Computed values

[r2SCAN] K4Ge4As2SbP (No. 8): directionally averaged hole effective mass (harmonic mean) = 0.366 m_e
[PBEsol] Zn7S3Se4 (No. 44), biaxial ε∥ = -0.5%, (001) plane: directionally averaged hole effective mass (harmonic mean) = 0.301 m_e, strain-induced change in total energy = 0.347 meV atom⁻¹, average in-plane stress (tensile positive) = -0.429 GPa